We ran DFT-PBEsol on Dy2Ga7Ge5 [P1] (remark: 4f moments left out) and found that its magnetic moment is 0.00 μ_B/atom.

We ran r²SCAN+rVV10 on Au1 Ga1 Se2 [Ibam, #72] and found that its magnetic moment is 0.00 μ_B/atom.

We ran DFT-r2SCAN on ordered In0.5Al0.5N [Cm, #8] and found that its magnetic moment is 0.00 μ_B/atom.

When Cs1 Nb1 O3 [P4mm, #99] is calculated with r²SCAN+rVV10, the magnetic moment is 0.00 μ_B/atom.

We ran DFT-r2SCAN on As3 Mn1 [Im-3, #204] and found that its magnetic moment is 0.00 μ_B/atom.

We ran r²SCAN+U on Cr2 F7 [Imma, #74] and found that its magnetic moment is 0.22 μ_B/atom.

We ran DFT-PBE on BaMg2Ag2 [I4/mmm] and found that its magnetic moment is 0.00 μ_B/atom.

We ran r²SCAN+U on Sr3MnAsF5 [P4/nmm] and found that its magnetic moment is 0.00 μ_B/atom.

When Cd1 F6 Pb1 [R-3, #148] is calculated with r²SCAN+rVV10, the magnetic moment is 0.00 μ_B/atom.

We ran DFT-r2SCAN on Li4HgAs2 [Pmma] and found that its magnetic moment is 0.00 μ_B/atom.

We ran DFT-r2SCAN on Cu2 La1 Na1 P2 [P-3m1, #164] and found that its magnetic moment is 0.00 μ_B/atom.

When Be3 Co2 O5 [Cc, #9] is calculated with r²SCAN+U, the magnetic moment is 0.00 μ_B/atom.

When Ag1 C4 N3 [R-3c, #167] is calculated with DFT-r2SCAN, the magnetic moment is 0.00 μ_B/atom.

We ran DFT-r2SCAN on Np2 Zn17 [R-3m, #166] and found that its magnetic moment is 0.00 μ_B/atom.

We ran r²SCAN+U on Cl2 Ni1 [Pnnm, #58] and found that its magnetic moment is 0.00 μ_B/atom.

We ran DFT-r2SCAN on Ge2 Ni1 Y2 [C2/m, #12] (remark: the magnetic order is undecided) and found that its magnetic moment is 0.12 μ_B/atom.